a substrate-free Hf0.5Zr0.5O2 film with a thickness of 8 cation layers, cut parallel to the (101) plane of the polar Pca21 crystal (polar along c, Hf and Zr ordered in alternate layers, after adsorption of 4 H2O on each face of the 37 Å² cell) was studied in r2SCAN+rVV10 (remark: not checked against measurements; it may have no barrier to the lower form; only metastable), where its ⟨M–O⟩ bond length of 3-coordinated O at the positive polar (P⁺) termination equals 2.09 Å, its mean net Bader charge of O coordinated to 3 metal atoms at the positive polar face equals -1.32 e, its average cation–OH bond length for 1-fold coordinated OH on the positive polar surface equals 2.09 Å, its avg. Bader partial charge of OH (bound to 1 cation, positive polar surface) equals -0.69 e, its mean bond distance to the cations for 2-coordinate OH on the positively polarised face equals 2.16 Å and its ⟨q_Bader⟩ for OH coordinated by 2 cations on the positive polar face equals -0.69 e.
Within r2SCAN+rVV10, a free-standing (111) film of 2 cation layers cut from monoclinic (P21/c) ZrO2 (with 4 H2O taken up on each face per 49 Å² cell) (remark: not checked against measurements) is found to have a mean bond distance from surface O to its 3 nearest-neighbor cations of 2.12 Å, a mean Bader charge q_B of μ_3-O at the surface of -1.31 e, a mean bond distance from surface O to its 4 nearest-neighbor cations of 2.19 Å, a mean Bader charge q_B of μ_4-O at the surface of -1.35 e, a mean d(M–OH) for surface OH bonded to 1 cation of 2.13 Å and an avg. OH Bader charge (at the surface, bound to 1 cation) of -0.70 e.
a slab model of the tetragonal HfO2 (101) surface (P42/nmc, free-standing, 5 cation layers) (indexing cell: 3.6 × 3.6 × 5.2 Å, supercell: 2×1, surfaces: bare) was studied in r2SCAN+rVV10 (remark: not checked against measurements), where its mean bond distance from surface O to its 3 nearest-neighbor cations equals 2.22 Å, its mean Bader charge q_B of μ_3-O at the surface equals -1.34 e, its mean bond distance from surface O to its 4 nearest-neighbor cations equals 2.19 Å and its mean Bader charge q_B of μ_4-O at the surface equals -1.33 e.
free-standing wz-ZnO(0001) (bulk space group P6_3mc, thickness of 2 cation layers) (2×2 cell, with 1 × (O²⁻ added on the positive face and O²⁻ taken off on the negative face) per 36 Å² cell, faces named by its polarization as cut) was studied in r2SCAN+rVV10 (remark: not checked against measurements; the film left that phase as it relaxed, and what it became depends on the search; the phase may yet survive in DFT), where its avg. O bond length (O CN = 3, negative polar face) equals 1.87 Å, its mean Bader charge on O atoms coordinated to 3 cations on the negatively poled surface equals -1.24 e, its avg. O bond length (O CN = 4, negative polar face) equals 1.98 Å and its mean Bader charge on O atoms coordinated to 4 cations on the negatively poled surface equals -1.27 e.